First-principles data

Task: estimate the GGA-PBEsol result for LaTaSi (P4/nmm).
Answer: energy of formation -0.54 eV/atom

Q: What does DFT-LDA give for Sc3ZnAl3Si2 (P-62m)?
A: The energy of formation is -0.63 eV/atom.

Task: estimate the PET-OMat-S (machine-learned potential) result for Mg2YPt2 (I4/mmm).
Answer: energy of formation -0.87 eV/atom

Q: What does optB86b-vdW give for CsRbLi2SnSe4 (P2) (remark: doubtful: it includes the strain energy of another functional's geometry)?
A: The energy of formation is -1.06 eV/atom.

Task: estimate the r²SCAN result for Ag2LaCu (F-43m).
Answer: energy of formation -0.07 eV/atom

Q: What does GGA-PBEsol give for NbNiGe (F-43m)?
A: The energy of formation is -0.33 eV/atom.

Q: What does MACE-MPA-0 (machine-learned potential) give for Ca2HfS4 (I4/mmm)?
A: The energy of formation is -1.70 eV/atom.

Q: What does OFR2 give for Hf2AlC (R-3m)?
A: The energy of formation is -0.76 eV/atom.

Task: estimate the optB88-vdW result for CoMoF6 (R-3) (remark: not the ground state; doubtful: it includes the strain energy of another functional's geometry).
Answer: energy of formation -2.28 eV/atom

Q: What does rVV10 give for GaTaO4 (C2/m) (remark: doubtful: it includes the strain energy of another functional's geometry)?
A: The energy of formation is -2.57 eV/atom.

Task: estimate the r²SCAN+SOC result for Li2TlAsI6 (R-3).
Answer: energy of formation -0.88 eV/atom

Task: estimate the WC result for ordered Rb1.5K0.5Te (P-4m2).
Answer: energy of formation -0.99 eV/atom

Task: estimate the HSE result for CaLa2Ga (P4mm) (remark: doubtful: it includes the strain energy of another functional's geometry).
Answer: energy of formation -0.25 eV/atom

Measurements on SrO (Fm-3m) find a formation enthalpy of -592 kJ/mol (NaCl type, 298 K).
Task: estimate the GGA-PBEsol result for B1 strontium oxide (remark: doubtful: it includes the strain energy of another functional's geometry).
Answer: energy of formation -2.81 eV/atom

Q: What does OFR2 give for Cu2ZnCl4 (P-42m)?
A: The energy of formation is -0.80 eV/atom.

Task: estimate the PET-MAD-S 1.6+D3(BJ) (machine-learned potential) result for SrHfF6 (Fm-3m) (started as Fm-3m).
Answer: energy of formation -4.15 eV/atom

Q: What does GGA-PBEsol give for ZnPb2S3 (Immm)?
A: The energy of formation is -0.50 eV/atom.

Q: What does DFT-LDA give for HgCd4Se4Te (Imm2)?
A: The energy of formation is -0.42 eV/atom.

Task: estimate the DFT-LDA result for In6P4SbAs (Cm) (remark: doubtful: it includes the strain energy of another functional's geometry).
Answer: energy of formation -0.15 eV/atom

Task: estimate the DFT-LDA result for VPtTe4 (P-3m1).
Answer: energy of formation -0.33 eV/atom

Task: estimate the optB86b-vdW result for Bi2SSe2 (R-3m).
Answer: energy of formation -0.45 eV/atom

Q: What does GGA-PBEsol give for In3YSb2S6 (Cm)?
A: The energy of formation is -0.66 eV/atom.

In experiments on Cu3Al (phase not stated), the formation enthalpy is -16.8 kcal/mol (298 K).
Q: What does r²SCAN give for L12 Cu3Al?
A: The energy of formation is -0.19 eV/atom.

Task: estimate the r²SCAN result for ordered CdS0.2Se0.6Te0.2 (R3m).
Answer: energy of formation -0.60 eV/atom

Task: estimate the r²SCAN+SOC result for PbSi3Ge4 (P3m1).
Answer: energy of formation 0.16 eV/atom

Task: estimate the PBEsol+D3(BJ) result for ordered GaAs0.8Sb0.2 (Imm2) (remark: doubtful: it includes the strain energy of another functional's geometry).
Answer: energy of formation -0.21 eV/atom

Task: estimate the PET-OMat-S (machine-learned potential) result for Cu2CdSiSSe3 (Cm).
Answer: energy of formation -0.41 eV/atom

Task: estimate the rVV10 result for ZrW2S2Se4 (P-3m1).
Answer: energy of formation -0.63 eV/atom

Q: What does HSE give for V2Ni (Fmmm)?
A: The energy of formation is -0.11 eV/atom.

Q: What does r²SCAN give for CuAl3N2S2 (P-4m2)?
A: The energy of formation is -1.15 eV/atom.

Q: What does r²SCAN give for Mo3Co (Pm-3n) (remark: doubtful)?
A: The energy of formation is 0.10 eV/atom.

Q: What does r²SCAN+D3(BJ) give for NiPt2Se6 (R-3)?
A: The energy of formation is -0.40 eV/atom.